DFT results

DFT (PBEsol) run on Ca2Cu7Al3 [P2/m], In dopant on an Al site (next to 2 Al and 6 Cu), 1 in 6 finished: average DOS within approximately ±0.4 eV of the Fermi level = 0.436 states/eV per atom
r2SCAN+SOC run on Sr2SnSb2 [P4/mbm], (100) surface, 8.2 Å film finished: theoretical E_gap = 0.0 eV
optB88-vdW run on CaMg3 [P6_3/mmc], (10-11) surface, 11.8 Å film (remark: doubtful: it includes the strain energy of another functional's geometry) finished: E_surf = 0.7 J m-2
DFT (r2SCAN) run on HfW3Mo4N8 [Pm], C substituting for N (site 5 of 8), 12.5% C finished: unit-cell edge length a = 5.061 angstrom, b-axis lattice constant = 2.890 angstrom, cell length c = 11.36 angstrom, average nearest-neighbor distance at the 6-coordinate dopant site = 2.184 angstrom, relative change in volume per atom = 0.855 %